Simulation summary

BaPt5 (P6/mmm)
functional: DFT (r2SCAN)
ρ: 15.91 g/cm^3
decomposition energy (negative if stable): -90 meV per atom
cohesive energy: 5.62 eV atom⁻¹
D(EF): 0.50 per eV per atom
experiment: density = 16.21 g/cm³ (CaCu5 type, X-ray density, X-ray powder diffraction)

Pu6ZrO12 (R-3)
functional: DFT (r2SCAN)
ρ: 10.38 g/cm^3
decomposition energy (negative if stable): -8 meV per atom
cohesive energy: 6.69 eV atom⁻¹
D(EF): 0.92 per eV per atom

Sc2In4O9 (P-3c1)
functional: DFT (r2SCAN)
ρ: 6.18 g/cm^3
decomposition energy (negative if stable): 41 meV per atom
cohesive energy: 5.34 eV atom⁻¹

LaAg (Pnma)
functional: DFT (r2SCAN)
ρ: 7.16 g/cm^3
decomposition energy (negative if stable): -29 meV per atom
cohesive energy: 3.67 eV atom⁻¹
D(EF): 0.60 per eV per atom

luzonite-type InGa3As4
functional: r2SCAN+rVV10
ρ: 5.42 g/cm^3
decomposition energy (negative if stable): 20 meV per atom
cohesive energy: 3.39 eV atom⁻¹

YWN2 (P-1)
functional: DFT (r2SCAN)
ρ: 10.53 g/cm^3
cohesive energy: 6.49 eV atom⁻¹

α-dysprosium(III) sulfide
functional: HSE06+D3
ρ: 6.86 g/cm^3
decomposition energy (negative if stable): -65 meV per atom
experiment: density = 6.5 g/cm³ (type A)

Ba15YZr4Ti12O48 (Cm)
functional: DFT (r2SCAN)
ρ: 5.96 g/cm^3
decomposition energy (negative if stable): 13 meV per atom
cohesive energy: 6.58 eV atom⁻¹

ZrTaC (C2/m)
functional: DFT (r2SCAN)
ρ: 10.23 g/cm^3
decomposition energy (negative if stable): 69 meV per atom
cohesive energy: 7.74 eV atom⁻¹
D(EF): 0.58 per eV per atom

LaSiTe3 (R-3)
functional: r2SCAN+rVV10
ρ: 5.06 g/cm^3
decomposition energy (negative if stable): 98 meV per atom
cohesive energy: 4.21 eV atom⁻¹

europium monoxide (Fm-3m)
functional: r2SCAN+rVV10
ρ: 8.82 g/cm^3
decomposition energy (negative if stable): -126 meV per atom
cohesive energy: 5.74 eV atom⁻¹
D(EF): 0.51 per eV per atom
experiment: density = 8.16 g/cm³

TaNb (Cmmm)
functional: r2SCAN+rVV10
ρ: 12.71 g/cm^3
decomposition energy (negative if stable): 8 meV per atom
cohesive energy: 7.55 eV atom⁻¹
D(EF): 1.33 per eV per atom

AlTi7F24 (P-1)
functional: r2SCAN+U
ρ: 3.19 g/cm^3
decomposition energy (negative if stable): 6 meV per atom

CaPbTi2O6 (Amm2)
functional: r2SCAN+U
ρ: 5.71 g/cm^3
decomposition energy (negative if stable): 15 meV per atom

FePd7 (I4/mmm)
functional: DFT (r2SCAN)
ρ: 11.34 g/cm^3
decomposition energy (negative if stable): 5 meV per atom
cohesive energy: 4.28 eV atom⁻¹
D(EF): 0.73 per eV per atom

AgAsTeO6 (P-31c)
functional: DFT (r2SCAN)
ρ: 5.82 g/cm^3
decomposition energy (negative if stable): -27 meV per atom
cohesive energy: 3.77 eV atom⁻¹